Calculated properties

zincblende GaP [F-43m], interstitial P, charge -1, C2 symmetry, local vibrational mode: the 2nd highest of 4 found about its light atoms; r2SCAN; displacement angle θ relative to ⟨110⟩ (defect P) 9 deg